Within HSE06, monoclinic CaSc2SiO6 (Cc, #9) (on the lattice of CaAl2SiO6) is found to have a mean distance to the nearest neighbour of 1.821 Å and a mean distance from the Sc site to its first shell of neighbours of 1.991 Å.
delafossite AgInO2 (R-3m, #166) (+2.4% shear strain between [11-20] and [0001]) was studied in r²SCAN, where its mean distance to the nearest neighbour equals 2.108 Å, its shortest distance from Ag to its first shell of neighbours equals 2.083 Å and its longest distance from Ag to its first shell of neighbours equals 2.083 Å.
Within PBEsol, LiLu2RuO6 (C2/m) (on the lattice of LiLa2RuO6) is found to have a mean distance to the nearest neighbour of 2.027 Å and a mean distance from the Lu site to its 5 nearest neighbours of 2.242 Å.
Within r²SCAN, corundum-type Ga2O3 (+6.75% shear strain between [11-20] and [1-100]) is found to have a mean distance to the nearest neighbour of 1.911 Å, a shortest distance from Ga to its first shell of neighbours of 1.899 Å and a longest distance from Ga to its first shell of neighbours of 2.134 Å.
monoclinic Ga2Al6N6AsP (Cm, #8) (+3% uniaxial strain along [100], other dimensions held) was studied in r²SCAN, where its mean distance to the nearest neighbour equals 1.979 Å, its shortest distance from P to its first shell of neighbours equals 2.240 Å and its longest distance from P to its first shell of neighbours equals 2.313 Å.
Within PBEsol, cubic K2CdZnF6 (Fm-3m, #225) (on the lattice of Rb2CdZnF6) is found to have a mean distance to the nearest neighbour of 2.247 Å and a mean distance from the K site to its 12 nearest neighbours of 3.006 Å.
monoclinic Hf2MoWO10 (Pm, #6) (+1% biaxial strain in the (001) plane, other dimensions held) was studied in r²SCAN, where its mean distance to the nearest neighbour equals 1.886 Å, its shortest distance from O to its first shell of neighbours equals 1.704 Å and its longest distance from O to its first shell of neighbours equals 2.163 Å.
Within r²SCAN, Ru2Ga2Ge (P-3m1) (on the lattice of Co2Ga2Ge) is found to have a mean distance to the nearest neighbour of 2.378 Å and a mean distance from the Ru site to its 11 nearest neighbours of 2.523 Å.
monoclinic Sr4N4ClF (C2, #5) (on the lattice of Ba4N4ClF) was studied in r²SCAN, where its mean distance to the nearest neighbour equals 2.086 Å and its mean distance from the Sr site to its first shell of neighbours equals 2.857 Å.
Within r²SCAN, rhombohedral B3Al5As3Bi5 (R3m, #160) (on the lattice of B3Al5As3Sb5) is found to have a mean distance to the nearest neighbour of 2.376 Å and a mean distance from the Bi site to its 4 nearest neighbours of 2.524 Å.
Within r²SCAN, α-SnS (Pnma, #62) (+1.6% biaxial strain in the (001) plane, other dimensions held) is found to have a mean distance to the nearest neighbour of 2.626 Å, a shortest distance from Sn to its first shell of neighbours of 2.626 Å and a longest distance from Sn to its first shell of neighbours of 2.660 Å.
Within r²SCAN, cubic Ba2Fe2O7 (Fd-3m, #227) (on the lattice of Ba2Ru2O7) is found to have a mean distance to the nearest neighbour of 2.074 Å and a mean distance from the Fe site to its 6 nearest neighbours of 1.984 Å.
V3Nb5 (P4/mmm) (on the lattice of V3Mo5) was studied in r²SCAN, where its mean distance to the nearest neighbour equals 2.642 Å and its mean distance from the Nb site to its 8 nearest neighbours equals 2.690 Å.
Within r²SCAN, cubic CdZn7 (Fm-3m, #225) is found to have a mean distance to the nearest neighbour of 2.794 Å, a lattice constant a of 7.903 Å and a mean distance from the Zn site to its 12 nearest neighbours of 2.794 Å.
trigonal MgHf2Ni4Al (P-3m1, #164) (+1% biaxial strain in the (10-10) plane, other dimensions held) was studied in r²SCAN, where its mean distance to the nearest neighbour equals 2.525 Å, its shortest distance from Ni to its first shell of neighbours equals 2.472 Å and its longest distance from Ni to its first shell of neighbours equals 2.821 Å.
rhombohedral Ag3InSnBi (R3, #146) (+1.5% shear strain between [0001] and [1-100]) was studied in r²SCAN (remark: doubtful: the cells may differ in a second way, such as a distortion that only some of them made, so their differences needn't come from the stated change), where its mean distance to the nearest neighbour equals 2.932 Å, its shortest distance from In to its first shell of neighbours equals 3.041 Å and its longest distance from In to its first shell of neighbours equals 3.604 Å.
hexagonal Zr3Ir2PdAl3 (P-62m, #189) (on the lattice of Zr3Co2PdAl3) was studied in r²SCAN, where its mean distance to the nearest neighbour equals 2.607 Å and its mean distance from the Ir site to its 9 nearest neighbours equals 2.700 Å.
rhombohedral MgCdSSe (R3m, #160) (+1.5% uniaxial strain along [0001], other dimensions held) was studied in HSE06, where its mean distance to the nearest neighbour equals 2.544 Å, its shortest distance from Mg to its first shell of neighbours equals 2.468 Å and its longest distance from Mg to its first shell of neighbours equals 2.598 Å.
tetragonal KNaCdSnS4 (I-4, #82) (+0.75% shear strain between [100] and [001]) was studied in HSE06, where its mean distance to the nearest neighbour equals 2.562 Å, its shortest distance from Na to its first shell of neighbours equals 2.798 Å and its longest distance from Na to its first shell of neighbours equals 2.803 Å.
Nb2CoCu (I4/mmm) (+3% uniaxial strain along [110], other dimensions held) was studied in r²SCAN, where its mean distance to the nearest neighbour equals 2.584 Å, its shortest distance from Nb to its first shell of neighbours equals 2.512 Å and its longest distance from Nb to its first shell of neighbours equals 3.047 Å.
Within PBEsol, L12 Fe3Ga (spins up-up-down) is found to have a mean distance to the nearest neighbour of 2.544 Å.
Within r²SCAN, monoclinic In5Sn2 (C2/m, #12) (+1.5% uniaxial strain along [100], other dimensions held) is found to have a mean distance to the nearest neighbour of 3.278 Å, a shortest distance from Sn to its first shell of neighbours of 3.236 Å and a longest distance from Sn to its first shell of neighbours of 3.468 Å.
monoclinic AlNbO4 (+3% shear strain between [100] and [010]) was studied in HSE06, where its mean distance to the nearest neighbour equals 1.854 Å, its shortest distance from Nb to its first shell of neighbours equals 1.780 Å and its longest distance from Nb to its first shell of neighbours equals 2.305 Å.
wurtzite InAs (P63mc) (+6.75% shear strain between [0001] and [1-100]) was studied in r²SCAN, where its mean distance to the nearest neighbour equals 2.633 Å, its shortest distance from As to its first shell of neighbours equals 2.631 Å and its longest distance from As to its first shell of neighbours equals 2.664 Å.
hexagonal Nb2RuCu3 (P63/mmc, #194) (on the lattice of Nb2RuAl3) was studied in PBEsol, where its mean distance to the nearest neighbour equals 2.599 Å and its mean distance from the Cu site to its 12 nearest neighbours equals 2.751 Å.
Within r²SCAN, tetragonal La4ZnCdAs8 (I-42m, #121) (+1.5% uniaxial strain along [100], other dimensions held) is found to have a mean distance to the nearest neighbour of 2.785 Å, a shortest distance from La to its first shell of neighbours of 3.033 Å and a longest distance from La to its first shell of neighbours of 3.480 Å.
Within PBEsol, Ta2MnNi (P4/mmm) (on the lattice of Ta2MnRu) is found to have a mean distance to the nearest neighbour of 2.660 Å and a mean distance from the Ni site to its 14 nearest neighbours of 2.859 Å.
Within r²SCAN, hexagonal FeB (P-6m2, #187) (+1.5% uniaxial strain along [1-100], other dimensions held) is found to have a mean distance to the nearest neighbour of 2.031 Å, a shortest distance from B to its first shell of neighbours of 2.031 Å and a longest distance from B to its first shell of neighbours of 2.036 Å.
triclinic HfZr2S5Te (P1, #1) (+2% biaxial strain in the (001) plane, other dimensions held) was studied in HSE06+D3, where its mean distance to the nearest neighbour equals 2.591 Å, its shortest distance from Hf to its first shell of neighbours equals 2.540 Å and its longest distance from Hf to its first shell of neighbours equals 2.556 Å.
monoclinic BeCuGaS3 (Cc, #9) (on the lattice of BeCuGaSe3) was studied in r²SCAN, where its mean distance to the nearest neighbour equals 2.269 Å and its mean distance from the S site to its 4 nearest neighbours equals 2.361 Å.
Within r²SCAN, VCu8 (I4/mmm) (on the lattice of VRh8) is found to have a mean distance to the nearest neighbour of 2.633 Å and a mean distance from the Cu site to its 12 nearest neighbours of 2.676 Å.
Within r²SCAN, tetragonal Ti3Co2Cu (P4/mmm, #123) (+2.25% shear strain between [001] and [100]) is found to have a mean distance to the nearest neighbour of 2.550 Å, a shortest distance from Co to its first shell of neighbours of 2.533 Å and a longest distance from Co to its first shell of neighbours of 2.591 Å.